Simulation summary

HSE06+D3 run on Ga7AlTe3Se5 in No. 156, pressurized to 8 GPa finished: relative volume variation = -16.65 %
rev-vdW-DF2 run on SnVMoS6 in P3m1, at 4 GPa finished: relative volume variation = -7.644 %
DFT-r2SCAN run on Ga2GeN in P63/mmc, at 3 GPa finished: relative volume variation = -2.577 %
DFT-r2SCAN run on HfZrTi2Pd4Cu4Ga4 in I-42m, at 2.5 GPa finished: relative volume variation = -1.520 %
r2SCAN+rVV10 run on SnTaMoS6 in No. 156, pressurized to 4.5 GPa finished: relative volume variation = -8.120 %
DFT-r2SCAN run on Mg3PN3 in No. 194, pressurized to 1.5 GPa finished: relative volume variation = -1.371 %
DFT-r2SCAN run on La4RhAu2In in No. 166, pressurized to 1.5 GPa finished: relative volume variation = -2.105 %
DFT-r2SCAN run on Sr2CuZn2Sb3 in No. 194, pressurized to 0.5 GPa finished: relative volume variation = -0.996 %
DFT-r2SCAN run on In3GaP4 in No. 166, pressurized to 3 GPa finished: relative volume variation = -3.148 %
HSE06+D3 run on Ga5Al3TeSe7 in No. 156, pressurized to 3 GPa finished: relative volume variation = -9.310 %
r2SCAN+D3(BJ) run on 3R-NbS2, pressurized to 1 GPa finished: relative volume variation = -2.152 %
DFT-r2SCAN run on Zr9Pd11 in No. 87, pressurized to 4 GPa finished: relative volume variation = -2.550 %
DFT-r2SCAN run on Ba4CuAgAu2O8 in No. 139, pressurized to 5 GPa finished: relative volume variation = -5.718 %
DFT-r2SCAN run on SrCaMgAl7 in No. 115, pressurized to 2 GPa finished: relative volume variation = -3.282 %
DFT-r2SCAN run on AgAuNiSn in No. 156, pressurized to 10 GPa finished: relative volume variation = -8.406 %
DFT-r2SCAN run on Ni12AlP3 in No. 123, pressurized to 3 GPa finished: relative volume variation = -1.310 %